First-principles data

Q: What does DD-RSH-CAM give for substitutional N on the Se site in S3 Se1 Zn4 (P$\bar{4}$3m) (atomically ordered alloy)?
A: The d$_{NN}$(N–Zn) at q = -1 is 1.96 angstrom and the N displacement from the ideal lattice site, charge state -1 is 0.01 angstrom.